First-principles data

crystal; case; theory; remark; result
single W vacancy in amorphous W₆₄B₂₀N₁₆; averaged over sites; r²SCAN; "not checked against measurements; a learned potential made the glass; sites were chosen for an easy hop of the host's atom"; vacancy migration barrier via a neighboring W atom 0.89 eV
gaseous Hf(EtCp); name: (ethylcyclopentadienyl)hafnium; ωB97M-V without VV10//ωB97X-D3(BJ); not checked against measurements; rotationally averaged electronic polarisability in the static limit 24.6 Å^3